1. Li2GaBS4 (space group I-4): r2SCAN meta-GGA electron density of states mass 0.47 m_e, effective density of conduction states at 300 K 8e+18 per cm³, distance to the next conduction band 0.79 eV, hole mass 0.78 m_e, hole density of states mass 0.73 m_e, effective density of valence states at 300 K 1.6e+19 per cm³
2. Fr4FeSbCl12 (space group P4/mmm): r2SCAN+U+rVV10 electron density of states mass 1.6 m_e, effective density of conduction states at 300 K 5.3e+19 per cm³, distance to the next conduction band of its spin 0.22 eV, hole mass 3.5 m_e, hole density of states mass 4.1 m_e, effective density of valence states at 300 K 2.1e+20 per cm³